When the (10-10) surface of wurtzite InSb in P63mc (12.1 Å film) is calculated with DFT (PBE), the IP is 4.55 eV. When InSb (F-43m) is measured, the ionisation energy is 4.8 eV (photoemission threshold).

When the (010) orthorhombic NbTaAsP surface in Imm2 (5.1 Å thick film) is calculated with DFT (PBE), the work function is 4.43 eV.

We ran DFT (PBEsol) on the (100) surface of B11 TiAg in P4/nmm (7.2 Å film) and found that its mean density of states in a window of roughly ±0.2 eV centred on EF is 0.925 states/eV per atom.

We ran PBE+D3(BJ) on Sb substituting for S (site 2 of 2) in Zr3S2Se4 in R3 (1 in 8) (remark: doubtful) and found that its substitutional energy is 2.86 eV.